LiCo(CO3)2 (R-3, #148)
functional: r²SCAN+U shifted to the HSE06 gap
photon energy hν at the 1 per micron onset of direct absorption: 4.32 eV
computed absorption threshold measured from the band-gap energy: 0.09 eV
photon energy hν at the 10 per micron onset of direct absorption: 4.38 eV
α at 589 nm (direct transitions only): 0.00 per μm
photovoltaic efficiency limit of a 0.5 μm film from direct optical transitions: 0.0 %

Mn-Fe compound MnFe3 (I4/mmm, #139)
functional: r²SCAN
shortest Fe–Fe bond length: 2.55 Å
Mn–Fe nearest-neighbor distance: 2.55 Å

Zr-Fe-Al compound ZrFeAl4 (Pmma, #51)
functional: r²SCAN
EFG tensor eigenvalue V_zz for Zr: 5.84 ×10²¹ V/m²
Zr quadrupolar asymmetry parameter η_Q: 0.84
modulus of the zirconium nuclear quadrupole coupling e²Qq/h: 24.8 MHz
frequency of the uppermost Zr NQR line: 6.74 MHz
EFG tensor eigenvalue V_zz for Fe: -3.17 ×10²¹ V/m²
Fe quadrupolar asymmetry parameter η_Q: 0.10

potassium neodymium palladium oxide (KNdPdO3) (C2/m, #12)
functional: r²SCAN
valence-band separation E_v1 − E_v2: 0.00 eV

rubidium antimonide (RbSb2) (C2/m, #12)
functional: r²SCAN + spin-orbit coupling
spin-orbit-induced spin splitting in the valence band: 0.00 meV
spin-splitting coefficient α_VB: 0.00 eV Å
conduction band spin-splitting energy: 0.00 meV
coefficient α of the linear-in-k spin splitting in the conduction band: 0.00 eV Å

Ho2Cu2O2SeS (P4mm)
functional: r²SCAN
density-of-states mass of conduction electrons: 0.33 m₀
conduction band effective density of states N_c at 300 K: 4.7e+18 per cm³
energy of the next conduction band above the lowest one: 0.60 eV
hole effective mass: 0.95 m₀
hole DOS effective mass: 2.7 m₀
effective valence band density of states (300 K): 1.1e+20 per cm³

Y5Ru4Pd (P4/mmm)
functional: r²SCAN
yttrium 4d occupation number per atom: 2.0
occupied Y 4d band center relative to the Fermi level: -1.88 eV
ruthenium 4d occupation number per atom: 7.5
occupied Ru 4d band center relative to the Fermi level: -1.47 eV
palladium 4d occupation number per atom: 9.3
occupied Pd 4d band center relative to the Fermi level: -3.25 eV

C10H11Br2CuNO5S (P-1, #2)
functional: r²SCAN+rVV10
Cu–O nearest-neighbor distance: 1.88 Å
C–Br nearest-neighbor distance: 1.90 Å

Li2Ba2TeO6 (R-3m, #166)
functional: r²SCAN
average Bader charge of Li: 0.88 e
average Bader charge of Ba: 1.59 e
average Bader charge of Te: 3.43 e
average Bader charge of O: -1.40 e

potassium calcium plutonium oxide (K2CaPu3O12) (P-1, #2)
functional: r²SCAN+U
EFG tensor eigenvalue V_zz for K: -2.50 ×10²¹ V/m²
K quadrupolar asymmetry parameter η_Q: 0.90
modulus of the potassium nuclear quadrupole coupling e²Qq/h: 3.65 MHz
frequency of the uppermost K NQR line: 2.06 MHz
EFG tensor eigenvalue V_zz for Ca: -0.86 ×10²¹ V/m²
Ca quadrupolar asymmetry parameter η_Q: 0.48

CsCrGe2Cl8 (P-3, #147)
functional: r²SCAN+U+rVV10
germanium 4p occupation number per atom: 1.5
chlorine 3p occupation number per atom: 5.4
centroid of the occupied Cl 3p PDOS (E_VBM = 0): -2.41 eV

Sr-Mg-Pt compound SrMgPt (Pnma, #62)
functional: r²SCAN
Mg–Pt nearest-neighbor distance: 2.74 Å
Sr–Pt nearest-neighbor distance: 3.18 Å